Crystal, Symmetry, Case, Method, Calculated band gap [eV], experimental value
LiYI4, "P2/m, monoclinic", -, LDA, 1.9, -
K2TeAt6, "I4/m, tetragonal", -, PBEsol, 1.1, -
Mg2HfZrN4, P2/m, +2% biaxial strain in the (001) plane, r2SCAN, 1.4, -
SnSb, R3m, -, mBEEF, 0.0, "SnSb (phase not stated): band gap 0 eV (a metal, no gap)"
Co2AgAl4, R-3m, spins ferromagnetic, r2SCAN, 0.0, -
NiPd2CuSn2, "Immm, orthorhombic", -, PBEsol, 0.0, -
ordered InP0.5As0.5, "P-3m1, trigonal", "P-3m1 ordered phase, 12% dissimilar pairs", SCAN, 0.0, -
ordered In2S0.5Te2.5, "C2/m, monoclinic", -, HISS, 0.0, -
Mo4ZrSTe9, Cm, -, HISS, 0.0, -
Pt5Ru, Cmmm, -, LAK, 0.0, -
NiRh2Al3, "P-3m1, trigonal", -, r2SCAN, 0.0, -
Ta2MoGe2Si4, "C2, monoclinic", pressurized to 12 GPa, PBEsol+DMFT, 0.0, -
ordered K0.5Rb0.5UO3, "Fm-3m, cubic", +3% axial strain in the [111] direction, sX-LDA, 3.4, -
Sc2Pd9Ga, "P4/mmm, tetragonal", -, BEEF-vdW, 0.0, -
Co3NiAl6, "Amm2, orthorhombic", keeping the Ru3NiAl6 lattice, HISS, 0.0, -
Al, "Im-3m, cubic", pressurized to 5 GPa, HSEsol, 0.0, "Al (Fm-3m) at ambient pressure: band gap 0 eV (a metal, no gap)"